With HSE06 (relaxed in HSE06), we obtain for nitrogen incorporated in place of oxygen in an amorphous In-Zn-O network (In-to-Zn ratio of 1 to 3) (on a host O site, original nearest neighbours Zn (1.92 Å), Zn (2.15 Å), In (2.17 Å) and In (2.43 Å)) (remark: a learned potential made the glass; not checked against measurements, and a related check on crystals missed; the RPA puts such levels lower in energy; one site in one model; includes a lasting rearrangement of the glass) a (1+/1-) level's depth below the conduction band minimum of 0.78 eV. Calculations on O interstitial in low-density amorphous InGaZnO4 (5.53 g/cm³) (at a site where it rests at charge 0 as a peroxide ion, with O bonded to Zn at 2.06 Å, Ga at 2.23 Å, In at 2.43 Å, and O bonded to Zn at 2.03 Å, In at 2.19 Å) with r²SCAN (remark: a learned potential made the glass; not checked against measurements, and a related check on crystals missed; the RPA puts such levels lower in energy; one site in one model) yield a (0/2-) level's depth below the conduction band minimum of 0.74 eV. With HSE, we obtain for Nb on B's site in free-standing monolayer h-BN (remark: the conduction band edge is a weakly bound state; such values missed their lab check) a (2+/1+) level's depth below the conduction band minimum of 6.97 eV, a (1+/0) level's depth below the conduction band minimum of 3.82 eV and a (0/1-) level's depth below the conduction band minimum of 0.98 eV. With HSE, we obtain for a-In-Ga-O (In:Ga = 2:1) containing an O_i defect (peroxide site, bond lengths at q = 0: O(1)–Ga 1.86 Å, O(1)–In 2.17 Å, O(2)–In 2.22 and 2.52 Å) (remark: a learned potential made the glass; not checked against measurements, and a related check on crystals missed; the RPA puts such levels lower in energy; one site in one model; includes a lasting rearrangement of the glass) a (0/2-) level's depth below the conduction band minimum of 0.98 eV. With r²SCAN, we obtain for N on O's site in amorphous In-Ga-Zn oxide (In:Ga:Zn = 4:2:3) (at an O site originally bonded to Zn at 1.90 Å, In at 2.05 Å, In at 2.19 Å) (remark: a learned potential made the glass; not checked against measurements, and a related check on crystals missed; a single hole may be bound too weakly; one site in one model; may include the glass's own relaxation) a (1+/0) level's depth below the conduction band minimum of 0.30 eV, a (0/1-) level's depth below the conduction band minimum of 0.35 eV, a (1+/0) level relative to the valence band maximum of 0.84 eV and a (0/1-) level relative to the valence band maximum of 0.79 eV. With HSE, we obtain for O_i in a-In-Ga-Zn-O (In:Ga:Zn = 3:2:1) (at a site where it rests at charge 0 as a peroxide ion, with O bonded to Ga at 1.93 Å, In at 2.28 Å, and O bonded to In at 2.25 Å) (remark: a learned potential made the glass; not checked against measurements, and a related check on crystals missed; the RPA puts such levels lower in energy; one site in one model; includes a lasting rearrangement of the glass) a (0/2-) level's depth below the conduction band minimum of 0.74 eV. Calculations on interstitial O in amorphous In-Ga-Zn oxide (In:Ga:Zn = 1:3:2) (at a site where it rests at charge 0 as a peroxide ion, with O bonded to Ga at 1.96 Å, Zn at 2.13 Å, and O bonded to Ga at 1.94 Å, Ga at 2.19 Å) with DD-PBE0 (remark: a learned potential made the glass; not checked against measurements, and a related check on crystals missed; one site in one model) yield a (0/2-) level's depth below the conduction band minimum of 1.53 eV and a (0/2-) level relative to the valence band maximum of 2.33 eV. With r²SCAN, we obtain for vacant O site in amorphous In–Ga–Zn oxide (In:Ga:Zn = 3:1:2) (168-atom supercell, sample 4) (remark: a learned potential made the glass; not checked against measurements; the RPA puts such levels lower in energy; corrected for the glass's own relaxation) an E_CBM − ε(+2/0), each charge state in its own ground-state site of -0.38 eV. With HISS, we obtain for molecular O2 trapped interstitially in an amorphous In/Ga/Zn oxide, In:Ga:Zn = 2:1:2 (in the configuration beside a void that for defect charge 0 is triplet-state O2, one oxygen atom having a 2.36 Å bond to zinc and the other no bond to a metal) (remark: a learned potential made the glass; not checked against measurements, and a related check on crystals missed; one site in one model) a (0/2-) level's depth below the conduction band minimum of 0.72 eV, a (0/1-) level's depth below the conduction band minimum of 0.78 eV and a (1-/2-) level's depth below the conduction band minimum of 0.67 eV. With r²SCAN, we obtain for a hole-induced peroxide defect (self-trapped holes, net charge +2) in amorphous In-Ga-Zn oxide of atomic ratio In:Ga:Zn = 3:1:1 (on atoms within a few Å of an O site at the top of the valence band, originally bonded to Zn at 1.98 Å, Ga at 2.01 Å, In at 2.14 Å, In at 2.27 Å) (remark: a learned potential made the glass; not checked against measurements, and a related check on crystals missed; one site in one model; the holes would rather be in the valence band) a (2+/0) level's depth below the conduction band minimum of 1.09 eV and a (2+/0) level relative to the valence band maximum of -0.02 eV. With DD-PBE0, we obtain for N on O's site in amorphous In-Ga-Zn oxide (In:Ga:Zn = 2:1:3) (at an O site originally bonded to In at 2.10 Å, In at 2.10 Å, Zn at 2.17 Å, In at 2.26 Å) (remark: a learned potential made the glass; not checked against measurements, and a related check on crystals missed; one site in one model) a (1+/1-) level's depth below the conduction band minimum of 0.84 eV and a (1+/1-) level relative to the valence band maximum of 2.21 eV. With r²SCAN, we obtain for nitrogen incorporated in place of oxygen in an amorphous In-Ga-O network (In-to-Ga ratio of 1 to 1) (on a host O site, original nearest neighbours Ga (1.88 Å), Ga (1.93 Å) and In (2.17 Å)) (remark: a learned potential made the glass; not checked against measurements, and a related check on crystals missed; the RPA puts such levels lower in energy; one site in one model) a (1+/1-) level's depth below the conduction band minimum of 0.51 eV. With HISS, we obtain for N on O's site in amorphous In-Ga oxide (In:Ga = 1:5) (at an O site originally bonded to Ga at 1.85 Å, Ga at 1.86 Å, In at 2.18 Å) (remark: a learned potential made the glass; not checked against measurements, and a related check on crystals missed; one site in one model) a (1+/1-) level's depth below the conduction band minimum of 0.98 eV and a (1+/1-) level relative to the valence band maximum of 2.80 eV. With HISS, we obtain for nitrogen incorporated in place of oxygen in an amorphous Ga-Zn-O network (Ga-to-Zn ratio of 1 to 5) (at an O site with original Zn–O bond lengths of 1.93, 1.95, 1.95 and 2.02 Å) (remark: a learned potential made the glass; not checked against measurements, and a related check on crystals missed; one site in one model) a (1+/1-) level's depth below the conduction band minimum of 1.74 eV and a (1+/1-) level relative to the valence band maximum of 1.64 eV. With HSE06 (relaxed in HSE06), we obtain for N on O's site in amorphous In-Ga-Zn oxide (In:Ga:Zn = 2:3:1) (at an O site originally bonded to Ga at 1.86 Å, Ga at 2.06 Å, In at 2.20 Å, In at 2.23 Å) (remark: a learned potential made the glass; not checked against measurements, and a related check on crystals missed; one site in one model) a (1+/0) level's depth below the conduction band minimum of 0.95 eV and a (1+/0) level relative to the valence band maximum of 1.95 eV. With HSE, we obtain for F on O's site in amorphous Ga-Zn oxide (Ga:Zn = 5:1) (at an O site originally bonded to Ga at 1.83 Å, Ga at 1.86 Å, Ga at 1.93 Å) (remark: a learned potential made the glass; not checked against measurements; one site in one model; the ion has left its site, so it's more like an interstitial near a neutral vacancy) a (1+/1-) level's depth below the conduction band minimum of -0.16 eV.